When Ba<sub>2</sub>SrTi<sub>3</sub>O<sub>9</sub> in P-3m1, trigonal is calculated with rigid-ion Morse (force field), the modulus of rigidity (Hill average) is 89.56 GPa, the E<sub>VRH</sub> is 227.4 GPa, the highest zone-center phonon frequency of the computed cell is 760.0 1/cm, the polycrystalline Poisson's ratio ν (Hill average) is 0.270, the longitudinal wave speed c<sub>L</sub> in a polycrystal is 7.045 km/s and the transverse elastic wave velocity in the polycrystal is 3.957 km/s.